First-principles data

When Sr4TeSe3 (space group R-3m) is calculated with PET-OMat-S+D3(BJ) (machine-learned potential), the formation energy is -2.02 eV/atom.

When TaWTi2C4 (space group Pmm2) is calculated with r2SCAN-L, the formation energy is -0.22 eV/atom.

We ran HSE06 hybrid DFT on Fe2CoIr6 (space group P-31m) and found that its formation energy is -0.10 eV/atom.

When Nb2GaC (space group R3m) is calculated with DFT (PBEsol), the formation energy is -0.61 eV/atom.

We ran r2SCAN+rVV10 on SnGeSb2Te5 (space group R3m) and found that its formation energy is -0.13 eV/atom.

We ran SevenNet-0 (machine-learned potential) on Ta5VCN5 (space group P3m1) and found that its formation energy is -0.84 eV/atom.

We ran r2SCAN+D3(BJ)+SOC on W2CSe2 (space group R-3m) and found that its formation energy is -0.20 eV/atom.

When Sr2TlInCl6 (space group R3) is calculated with r2SCAN meta-GGA, the formation energy is -2.10 eV/atom.

We ran AM05 on AgLiCdSiS4 (space group I-4) (remark: doubtful: it includes the strain energy of another functional's geometry) and found that its formation energy is -0.67 eV/atom.

When KRbMgZn2Se4 (space group Cm) is calculated with DFT (PBEsol), the formation energy is -1.00 eV/atom.

We ran SevenNet-0 (machine-learned potential) on Rh3As2 (space group P-3m1) and found that its formation energy is -0.38 eV/atom.

When NbCu3 (space group Pm-3m) is calculated with RPA@PBEsol (remark: doubtful: it includes the strain energy of another functional's geometry), the formation energy is 0.35 eV/atom.

We ran WC on ordered Rb0.5Na0.5MgAs (space group P4mm) (remark: doubtful: it includes the strain energy of another functional's geometry) and found that its formation energy is -0.63 eV/atom.

When Rb2ThAu2S4 (space group C2/m) is calculated with DFT (PBEsol), the formation energy is -1.12 eV/atom.

When ZnInAlSeTe3 (space group P1) is calculated with HSE06 hybrid DFT, the formation energy is -0.62 eV/atom.

When ordered Sn0.25Ge0.75 (space group Pmn2_1) is calculated with HSE06 hybrid DFT, the formation energy is 0.05 eV/atom.

We ran r2SCAN+rVV10 on PbSe (space group I4/mmm) and found that its formation energy is -0.67 eV/atom. Experimentally, PbSe (Fm-3m) has a formation enthalpy of -102.9 kJ/mol (298 K).

When Ba2LiMgAu4Zn4 (space group C2/m) is calculated with DFT (PBEsol), the formation energy is -0.49 eV/atom.

When GaAlSe3 (space group Cc) is calculated with SCAN+rVV10, the formation energy is -0.79 eV/atom.

We ran r2SCAN+SOC on Zr2VMo2 (space group R-3m) and found that its formation energy is 0.11 eV/atom.

When Fe3PtCo2 (space group Cmmm) is calculated with DFT (PBEsol), the formation energy is -0.02 eV/atom.

When Bi2InTe2Se2Cl (space group Cm) is calculated with rev-vdW-DF2 (remark: doubtful: it includes the strain energy of another functional's geometry), the formation energy is -0.43 eV/atom.

When ordered Cd0.75Hg0.25S0.75Te0.25 (space group Pc) is calculated with DFT (PBEsol), the formation energy is -0.46 eV/atom.

We ran RPA@r2SCAN on HfAuCuZn (space group F-43m) and found that its formation energy is -0.30 eV/atom.

We ran r2SCAN meta-GGA on ordered Ta0.75Nb0.25SbO (space group P1) and found that its formation energy is -1.20 eV/atom.

We ran r2SCAN meta-GGA on ordered Hf0.5Zr0.5N (space group Pmma) and found that its formation energy is -1.88 eV/atom.

We ran MACE-MPA-0 (machine-learned potential) on Cd4HgZnSe6 (space group P3m1) and found that its formation energy is -0.57 eV/atom.

We ran DFT-LDA on PdGa2 (space group Fm-3m) and found that its formation energy is -0.49 eV/atom.

We ran MACE-MPA-0 (machine-learned potential) on ordered LaInSi0.5Ge1.5 (space group P3m1) and found that its formation energy is -0.47 eV/atom.

We ran DFT-LDA on SrAg2S2 (space group I4/mmm) and found that its formation energy is -0.90 eV/atom.

When Ca4BiTe2I (space group I4/mmm) is calculated with DFT (PBEsol), the formation energy is -1.45 eV/atom.

When TaV3Sn4 (space group Amm2) is calculated with r2SCAN meta-GGA, the formation energy is 0.02 eV/atom.